Computed values

Calculations on InGa3As2SbP [Pm] (2 + 2 superlattice) with GGA-PBEsol yield a ΔHf of -0.19 eV per atom.
With DFT-LDA, we obtain for monoclinic BAlSbAs [Pc] (2 + 2 superlattice) an average volume per atom of 20.0 A^3/atom.
With WC, we obtain for monoclinic ZrNbN2 [C2/m] a N(E) within ~0.4 eV of EF of 0.364 states/eV per atom.
Calculations on Hg2MgZnSe2Te2 [Pmm2] (1 + 1 superlattice) with GGA-PBE yield an average distance from Mg to its 4 nearest neighbors of 2.702 angstrom.
Calculations on a free-standing 2D crystal of niobium disulfide (NbS2) with vdW-DF-cx yield a calculated electronic band gap of 0.00 eV.
With PET-MAD-S 1.6 (machine-learned potential), we obtain for tetragonal AlGaP2 [P-4m2] (1 + 1 superlattice) an average volume per atom of 20.4 A^3/atom.
Calculations on Cd4MgZnN4 [P4/mmm] (1 + 1 superlattice) with SevenNet-l3i5 (machine-learned potential) yield a bulk modulus B0 of 84 GPa.
Calculations on a sheet of GeSb2Te4 (two layers, turned 180°, Te over a deeper Te) with HSE06 hybrid DFT (remark: doubtful: the step to a band edge, which was taken from another method's bands, may not hold here) yield an ionization potential of 4.19 eV.
Calculations on a free-standing 2D crystal of ZrSeTe (two layers, turned 180°, Te over Zr) with r2SCAN meta-GGA (remark: doubtful) yield a conduction band minimum below the vacuum level of 5.25 eV.
Calculations on a free-standing 2D crystal of MoSSe (two layers, turned 180°, S over Mo) with r2SCAN meta-GGA (remark: doubtful) yield an ionization potential of 4.63 eV.
With DFT-LDA, we obtain for monoclinic FeCoPdPtB4 [Pm] (1 + 1 superlattice) an average distance from Pt to its 4 nearest neighbors of 2.215 angstrom and an average distance from Pd to its 4 nearest neighbors of 2.217 angstrom.
With GGA-PBEsol, we obtain for orthorhombic Ga2NP [Pmn21] a lattice constant a of 3.481 angstrom, a lattice constant b of 6.156 angstrom, a c of 5.697 angstrom, a density of 5.017 g cm⁻³, a mean nearest-neighbor separation of 2.055 angstrom and an average distance from P to its 4 nearest neighbors of 2.296 angstrom.
Calculations on monoclinic HfTiSi2 [P21/m] with r2SCAN meta-GGA yield an average volume per atom of 15.9 A^3/atom.
With GGA-PBE, we obtain for 4H-gold (remark: doubtful) a N(E) within ~0.4 eV of EF of 0.286 states/eV per atom.
Calculations on a free-standing 2D crystal of AsSbSe2Te (two layers, parallel, Se over As) with HSE06@PBE (remark: doubtful) yield an ionization potential of 5.40 eV.
Calculations on a free-standing 2D crystal of zirconium disulfide (ZrS2) (two layers, parallel, S over S) with rev-vdW-DF2 yield a calculated minimum direct band gap of 1.628 eV.
With GGA-PBE, we obtain for tetragonal In2PAs [P-4m2] a density of 4.972 g cm⁻³, a mean nearest-neighbor separation of 2.616 angstrom, a lattice constant a of 4.296 angstrom, a c of 6.071 angstrom and an average distance from As to its 4 nearest neighbors of 2.661 angstrom.
Calculations on rhombohedral LaYCF [R-3m] (4 + 4 superlattice) with GGA-PBEsol (remark: doubtful: the k-mesh, or the interpolation on it, may be too coarse) yield a N(E) within ~0.4 eV of EF of 0.368 states/eV per atom.
Calculations on monoclinic MgCdSeS [Pc] (2 + 2 superlattice) with GGA-PBEsol yield an effective mass of electrons of 0.17 m_0.
Calculations on orthorhombic CrMo [Cmmm] (3 + 3 superlattice) with GGA-PBE yield a N(E) within ~0.4 eV of EF of 0.809 states/eV per atom.
Calculations on orthorhombic Cu2ClBr [Pmc21] with rSCAN (remark: doubtful: it includes the strain energy of another functional's geometry) yield a ΔHf of -0.48 eV per atom.
Calculations on trigonal MoWSi2C4 [P3m1] (1 + 1 superlattice) with GGA-PBE yield a calculated electronic band gap of 0.00 eV.
Calculations on a free-standing 2D crystal of tungsten ditelluride (WTe2) (two layers, parallel, Te over Te) with rev-vdW-DF2 yield an ionization potential of 4.90 eV.
Calculations on orthorhombic PdPtGeSi [Pmc21] (1 + 1 superlattice) with GGA-PBEsol (remark: doubtful: it includes the strain energy of another functional's geometry) yield a ΔHf of -0.57 eV per atom.